Computed values

bare Mo(110), band of the rock of CH3 bonded to N (the highest in wavenumber of 4 such; one mode per cell) at the reacting site before the step NMe2* + H* → HNMe2 (earlier: HNMe2 dissociates at a bond to H), 1.1 nm² cell | GGA-PBEsol (remark: such values missed their lab check in r2SCAN+rVV10) | harmonic wavenumber: 1148 cm-1
Ruddlesden-Popper phase Ba5Sn4O13, unstressed I4/mmm structure | GGA-PBEsol (remark: not checked against measurements; its symmetry isn't settled) | lowest zone-center optical phonon (44-atom cell, no LO-TO splitting): 21 cm-1 | highest zone-center optical phonon (44-atom cell, no LO-TO splitting): 734 cm-1
dissociation of adsorbed Si2H6 into 2 SiH3* on Si-terminated tetragonal WSi2(112) precovered with 8.0 Cl atoms nm⁻², slab cell with a surface area of 1.24 nm² | RPBE//rev-vdW-DF2 (remark: the surface itself rearranges; the layer has a lower arrangement that the search missed; may include a further rebuilding of the surface; no saddle, and the path may rise further) | energy of the proposed path's top above the separately adsorbed products: 1.31 eV
reaction Ru(acac)2(CO)2* → Ru(CH3C(O)CC(CH3)O)(acac)(CO)2* + H* on Al-terminated RuAl(100) precovered with 2.5 CH3 per nm², 1.61 nm² cell, acac: acetylacetonate | RPBE//rev-vdW-DF2 (remark: the barrier may be far too high, as the path may not begin at the reactant's lowest pose; the clean surface was searched harder than the layer) | energy of the transition state less that on the clean surface, both relative to the gas: 0.39 eV
amorphous Ga-Zn oxide (Ga:Zn = 1:1), O atom (bonded to 2 Ga and 1 Zn at 1.82 to 2.03 Å), defect-free, quenched sample 7 | LAK on r2SCAN geometries (remark: such values missed their lab check; a learned potential made the glass) | quadrupole coupling C_Q of ¹⁷O: 5.38 MHz
tetragonal RuO2 (P4_2/mnm, tetragonal), He bound to the Ru vacancy, He coordinated by 6 O | r²SCAN (remark: not checked against measurements; run without spin, though r2SCAN would give the crystal moments) | binding energy of interstitial He to the vacancy (positive if they attract, without zero-point energy): 1.53 eV | binding energy of interstitial He to the vacancy (positive if they attract, with zero-point energy): 1.57 eV
(0001)-oriented wurtzite Al0.67Sc0.33N between shorted (110)-oriented molybdenum electrodes, 8 cation planes thick, ordered alloy with zigzag chains of the rarer cation, bcc Mo strained to fit the film, abrupt single-domain model, with Pt in place of the metal of the electrode's first plane at its top interface, polarized toward the top interface, planes counted from the interface that the polarization points away from | r2SCAN+rVV10 (remark: not checked against measurements; an electrode reconstructed) | out-of-plane polar cation-anion offset in cation plane 7: 0.52 Å | out-of-plane polar cation-anion offset in cation plane 8: 0.57 Å
coordination of the NO3⁻ anion to [Pd(NO3)(H2O)3]⁺ in water to yield neutral [Pd(NO3)2(H2O)2] and release one H2O, ligand, in any protonation state: nitrate | ωB97M-V/SMD//B3LYP-D4 with 12 explicit outer waters (remark: this method missed its lab check; the method's mean absolute error on like measurements is 2.5 log units) | log10 of the binding constant at 25 °C: 2.0 | standard Gibbs energy of reaction at 25 °C: -11.2 kJ/mol
polar orthorhombic Hf0.5Zr0.5O2 (space group Pca2_1) with 6.25% of the cations replaced by La and 6.25% by Ta, lattice-matched to the polar phase's (001) plane under -2% biaxial strain, own minimum-energy orientation, cation disorder from a single Hf14Zr14La2Ta2O64 SQS | LDA (remark: not checked against measurements) | shortest edge of the pseudocubic cell: 4.934 Å | middle edge of the pseudocubic cell: 5.112 Å | longest edge of the pseudocubic cell: 5.240 Å
Si(111):Cl with a single Cl on every topmost Si atom, surface Cl atom (bonded to Ru of the adsorbate; 2.3 Å above the adsorbate-free surface's top heavy atom) beside reacted RuO4 (split into ClO2Ru (with Cl from the slab, on Si) and 2 × O (on Si)), coverage = 0.87/nm2 | r2SCAN+rVV10 (remark: other products may be lower) | bond length Cl-Ru (to the adsorbate): 2.21 Å
adsorbate-free hexagonal La2O3(0001) surface, reaction LaCl3(NH3)* + 3 H* (on O) → La vacancy holding 3 H + LaCl3(NH3)(g) at a top La atom (originally bonded to 6 O), 1.20 nm² slab cell | HSE06-D3(BJ)//r2SCAN+rVV10 (remark: not checked against measurements; a state may be metastable; the last uptake includes an O atom's return to its site) | desorption energy of the etch product: 5.13 eV
interstitial Cl in amorphous Ga2O3, mean over 4 sites with 1 Ga around the defect's anion, Fermi level at the conduction band minimum, against ½Cl2 | HSE06 (remark: a learned potential made the glass; not checked against measurements) | formation energy (charge -1): -1.25 eV
substitutional Zr at a lattice site 0.7 Å below the stepped Rh(211) surface | rev-vdW-DF2 | height of Zr above the clean surface's top atoms: -0.47 Å | displacement of Zr from the lattice site: 0.25 Å | distance from Zr to the nearest Rh: 2.65 Å | Bader charge of Zr: 1.54 e | largest displacement of a host atom: 0.08 Å
reconstructed clean β-Si3N4(0001), one impact of a neutral 35 eV Ar atom, incident along the normal, aimed at a point 0.1 Å from the highest Si atom, on a line that passes 0.10 Å from Si 0.6 Å below the top and 1.66 Å from N at the top, slab at 0 K, at the moment of the greatest force on the projectile | r²SCAN (remark: not checked against measurements; one trajectory, not a mean) | potential energy (relative to the slab at rest and the projectile far away): 19.60 eV
W (Pm-3n), dissolved Hf | PBEsol on r2SCAN geometries (remark: the same calculation in r2SCAN missed its lab check on differences between solutes) | equilibrium activation energy of diffusion by vacancies, from its most stable site: 6.71 eV
cubic GaAs, Sb_{Ga} center, net spin moment: 0 μB for charge +2, 1 μB for charge +1 | HSE06 (remark: such values missed their lab check) | emission width at 0 K (electron capture at charge +2): 0.14 eV | emission width at 0 K (hole capture at charge +1): 0.14 eV
polar orthorhombic (Pca21) ZrO2 with Ga on 6.25% of the cation sites and compensating vacancies on 1.56% of the O sites, (001) film at -2% biaxial strain, one quasi-random Zr30Ga2O63 cell, uniform polarization reversal with oxygen crossing the cation planes, through Pbcm | r2SCAN+rVV10 | mean travel of the anions relative to the cations: 0.745 Å | effective charge of an anion over its travel: -1.96 e
Si0.5Ge0.5(100) surface with OH on the dimer Si and H on the dimer Ge, in a zigzag pattern along each row, band of the Ge-H stretch of GeH bonded to Ge and two Si (one mode per cell) at the reacting site before the step O-H* + Hf(NMe2)4 → O-Hf(NMe2)3* + HNMe2, 1.2 nm² per periodic cell | r2SCAN+rVV10 (remark: one random arrangement of the alloy) | harmonic wavenumber: 2035 cm-1 | anharmonic wavenumber (Morse estimate): 1954 cm-1 | harmonic wavenumber with D in place of H: 1449 cm-1
HfSiO4 (I41/amd), N on O's site next to a vacancy of O, in its lowest form at each charge | r²SCAN (remark: its two charges lie on unlike sites or axes; not checked against measurements) | transition level above valence band (+2/+1): 1.13 eV | pressure coefficient of the transition level's height above the valence band (+2/+1): -12 meV/GPa | pressure coefficient of the transition level's depth below the conduction band (+2/+1): 37 meV/GPa
the reaction IrH(PF3)4* → Ir(PF3)4* + H* on Ir(111) precovered with 5.0 O per nm², 1.61 nm² cell | rev-vdW-DF2 (remark: the saddle is mainly another motion than the bond's breaking) | Ir-H distance in the transition state (breaking bond): 1.92 Å | magnitude of the transition state's imaginary frequency (rigid slab): 70 cm-1 | net Bader charge on the adsorbate in the transition state: 0.35 e | zero-point correction to the forward barrier: -0.05 eV
α-Ga2O3:Sn (R-3c) with 1.56% of Ga replaced by Sn (6.5 × 10^20 cm^-3), without spin-orbit coupling, periodic arrangement of neutral dopant atoms, undoped bulk r2SCAN cell dimensions | TASK on r2SCAN geometries (remark: not checked against measurements) | shift of the valence band edge on doping (aligned at the host's cores): -0.026 eV | spectral weight kept by the valence band edge: 98 % | share of the valence band edge on Sn: 0.1 % | shift of the conduction band edge on doping (aligned at the host's cores): -0.092 eV | spectral weight kept by the conduction band edge: 98 % | share of the conduction band edge on Sn: 2.7 %
luzonite Ga3AlAs4 (P-43m), vanadium (V, which isn't a vacancy) on Ga's site, an ordered alloy | r²SCAN | Bader charge of the V atom (defect charge 0): 1.24 e | Bader charge of the V atom (defect charge -1): 1.11 e
dried a-SiO2 with strained, exposed Si atoms and 1.4 free OH groups per nm², C atom (bonded to 3 H and C; one of 3 alike) of intact adsorbed tBuCOOH, coverage = 0.69/nm2 | HSE06 ΔSCF on r2SCAN+rVV10 geometries (remark: not checked against measurements; one small patch, and a learned potential made the glass; the surface is metastable, as it has a lower form; at best metastable, as a reacted form is lower) | core-level C 1s binding-energy shift (relative to C bonded to 3 H and C in gaseous tBuCOOH, a mean over 3 such atoms): 0.62 eV
NbAl3 (I4/mmm), Mo on Al's site, the lowest of the inequivalent sites, rich limits set by the pure elements or spontaneous vacancies, ignoring other compounds | RPBE on r2SCAN geometries (remark: not checked against measurements) | solution energy (Nb-rich, Mo from bulk Mo): 1.38 eV | solution energy (Al-rich, Mo from bulk Mo): 1.94 eV